r2SCAN run on Y3IrO6 (space group #148) finished: calculated least direct gap = 2.46 eV, calculated band gap with spin-orbit coupling = 2.25 eV
r2SCAN run on pseudo-hollandite TlCr5S8 finished: calculated least direct gap = 1.31 eV, calculated band gap with spin-orbit coupling = 0.99 eV
r2SCAN run on Ca2Mg(CO3)3 (space group #159) finished: calculated least direct gap = 5.80 eV
r2SCAN+rVV10 run on Ag2HgSiSe4 (space group #121) finished: calculated least direct gap = 0.39 eV, calculated band gap with spin-orbit coupling = 0.31 eV
r2SCAN run on BaSO4 (space group #62) finished: calculated least direct gap = 7.07 eV
r2SCAN+rVV10 run on Ag3AsSe4 (space group #31) finished: calculated least direct gap = 0.41 eV
r2SCAN run on Li2O (space group #225) finished: calculated least direct gap = 6.20 eV
r2SCAN+rVV10 run on Tl3TaS4 (space group #217) finished: calculated least direct gap = 2.82 eV, calculated band gap with spin-orbit coupling = 2.25 eV [measured: band gap 2.6 eV]
r2SCAN+U run on Ni2O(SO4) (space group #12) finished: calculated least direct gap = 2.75 eV
r2SCAN run on CsMgH3 (space group #166) finished: calculated least direct gap = 3.81 eV
r2SCAN+U+rVV10 run on CoRe2O8 (space group P-3m1) finished: calculated least direct gap = 3.06 eV, calculated band gap with spin-orbit coupling = 3.00 eV
r2SCAN+rVV10 run on Ba2P2Se6 (space group #14) finished: calculated least direct gap = 2.62 eV